Simulation summary

Compound	Symmetry	Case	Functional	Remark	Result
Al₃InO₆	R3, #146	-	PBE+D3(BJ)	-	orientationally averaged effective hole mass (harmonic average) 2.132 m₀
Sn₃SiO₈	P2, #3	-	PBEsol	doubtful	orientationally averaged effective hole mass (harmonic average) 2.268 m₀
Al₂GaIn₂P₅	Cm, #8	-	PBEsol	-	orientationally averaged effective hole mass (harmonic average) 0.255 m₀; arithmetic mean of the Voigt and Reuss shear moduli 40.73 GPa; Hill-averaged Young's modulus 104.0 GPa; Voigt-Reuss-Hill Poisson ratio ν_VRH 0.277; empirical-model Hv 6.150 GPa
Pt₃RbCsS₄	Fmm2, #42	-	PBE	-	orientationally averaged effective hole mass (harmonic average) 2.117 m₀; arithmetic mean of the Voigt and Reuss shear moduli 6.52 GPa; Hill-averaged Young's modulus 17.47 GPa; ω_max(Γ) of the simulation cell 375.3 cm⁻¹; Voigt-Reuss-Hill Poisson ratio ν_VRH 0.340; longitudinal sound speed in the polycrystalline material 2.102 km/s
platinum(IV) sulfide (PtS₂)	P-3m1, #164	two-dimensional crystal, 4 layers thick	r²SCAN+rVV10	-	orientationally averaged effective hole mass (harmonic average) 5.080 m₀
Al₄AsSb₃	R3m, #160	-	SCAN	-	orientationally averaged effective hole mass (harmonic average) 0.204 m₀
In₃Se₂S	Cm, #8	two-dimensional crystal, 2 layers thick	PBE+D3(BJ)	doubtful	orientationally averaged effective hole mass (harmonic average) 2.967 m₀
Mg₂H₄MoWO₁₀	P1, #1	-	PBE	doubtful	orientationally averaged effective hole mass (harmonic average) 7.288 m₀
GaAlSc₄N₆	Cm, #8	-	PBE	-	orientationally averaged effective hole mass (harmonic average) 0.444 m₀
GaScMgO₄	R3m, #160	-	revTPSS	doubtful	orientationally averaged effective hole mass (harmonic average) 1.417 m₀
SnGe₅N₈	Pm, #6	-	PBEsol	doubtful	orientationally averaged effective hole mass (harmonic average) 4.620 m₀
Al5GaN6	C2/m	-	PBEsol	doubtful	orientationally averaged effective hole mass (harmonic average) 0.725 m₀
AlGaPSb	R3m, #160	-	r²SCAN	-	orientationally averaged effective hole mass (harmonic average) 0.165 m₀
Li₂GeSeS₂	Cc, #9	-	AM05	-	orientationally averaged effective hole mass (harmonic average) 1.383 m₀
SnPbCaSrO₆	Cm, #8	-	PBE	-	orientationally averaged effective hole mass (harmonic average) 1.837 m₀
MoW₃SeS₅Te₂	Pm, #6	-	PBE+D3(BJ)	-	orientationally averaged effective hole mass (harmonic average) 0.898 m₀; energy of mixing ΔE_mix (reference states: W₃MoS₆Te₂ and W₃MoSe₆Te₂, both in space group Pm) 0.420 meV/atom